First-principles data

formula & case & functional & near-Fermi-level density of states (DOS, window half-width ≈ 0.2 eV) [states/eV per atom] \\
\hline
AlZn$_2$La$_3$ & (110) slab, thickness ≈ 13 Å, Ga substituted for the outermost Al & hybrid DFT (HSE06) & 0.610 \\